Calculated properties

Task: estimate the r2SCAN meta-GGA result for TiNbGe (space group P4/nmm).
Answer: mean spins with what they induce (Ti) 0.49 μB

Q: What does r2SCAN meta-GGA give for La4Cu6MnS10 (space group P-1)?
A: The mean spins with what they induce (Mn) is 5 μB.

Q: What does r2SCAN meta-GGA give for Ca2AcRuO6 (space group Pc)?
A: The mean spins with what they induce (Ru) is 3 μB.

Task: estimate the r2SCAN meta-GGA result for MoCr2Ir5 (space group Fmm2).
Answer: mean spins with what they induce (Cr) 1.96 μB

Q: What does r²SCAN+rVV10 give for K3Bi2TiTe6 (space group C2/m)?
A: The mean spins with what they induce (Ti) is 1 μB.

Task: estimate the r²SCAN+U result for Na2CoO3 (space group C2/m).
Answer: mean spins with what they induce (Co) 1 μB

Task: estimate the r2SCAN meta-GGA result for K3LiMn2Br9 (space group P-3m1).
Answer: mean spins with what they induce (Mn) 4.49 μB

Task: estimate the r²SCAN+U result for VSbF5 (space group C2/c).
Answer: mean spins with what they induce (V) 3 μB

Task: estimate the r²SCAN+U result for CaCuGe2O6 (space group C2/c).
Answer: mean spins with what they induce (Cu) 1 μB

Q: What does r²SCAN+rVV10 give for CsHgRuCl6 (space group P312)?
A: The mean spins with what they induce (Ru) is 1 μB.

Task: estimate the r²SCAN+rVV10 result for K4CoP2S8 (space group P-1).
Answer: mean spins with what they induce (Co) 1 μB

Task: estimate the r²SCAN+U+rVV10 result for WMo2Cl12 (space group P-31m).
Answer: mean spins with what they induce (Mo) 3 μB